Simulation summary

We ran r2SCAN+rVV10 on Li2TlMgSbSe4 (space group P63mc) and found that its net magnetic moment μ is 0.00 μB per atom.